gas-phase protolysis Hf(N(CH3)2)3Cp + HI → Hf(N(CH3)2)3I + CpH by ωB97M-V//ωB97X-D3(BJ) (remark: this method missed its lab check on activation energies; a far lower saddle may exist) -> activation enthalpy at 298 K (from separated reactants, singlet path) 114.2 kJ/mol
isolated-molecule (gas-phase) reaction Sn(N(CH3)2)4 + N2H4 → Sn(N(CH3)2)3(NH2NH) + HN(CH3)2 by ωB97M-V//ωB97X-D3(BJ) (remark: this method missed its lab check on activation energies) -> activation enthalpy at 298 K (from separated reactants, singlet path) 31.0 kJ/mol